{"formula": "tetragonal Ti₄Ru₂RhPb₂", "sg": "I4/mmm, #139", "xc": "r²SCAN", "total magnetic moment per atom [μ_B/atom]": 0.15}